| crystal | system | functional | remark | result |
|---|---|---|---|---|
| Si(111), with one H on each top Si atom, after adsorbing 6.9 H per nm² | 1.15 nm² cell | r2SCAN+rVV10 | a rebuilt layer, which a real surface needn't reach; this method missed its lab check on level shifts | VBM position of the slab on the absolute vacuum scale -5.06 eV; E_CBM − E_vac of the slab -3.66 eV |
| a-SiO2 (4.1 OH/nm²) | reaction O-H* + SiH2Me2 → O-SiHMe2* + H2 (first ligand exchange), in-plane supercell area of 1.45 nm² | r2SCAN+rVV10 | one patch of a glass that a learned potential made | vacuum-referenced highest occupied level of the reacted slab once any volatile product has desorbed -7.60 eV; E_LUMO − E_vac of the slab after reaction, with any gaseous byproduct removed -1.72 eV; net change over the step in the simulation cell's out-of-plane dipole (positive outwards, initial surface to final surface, any gas-phase product removed) 0.17 e Å |